{"compound": "orthorhombic MnAl₆", "system": "-2.4% strain applied along the [010] axis", "method": "r²SCAN", "first-shell Mn bond distance (max.) [Å]": 2.599, "mean lateral strain ε_lat [%]": 0.613}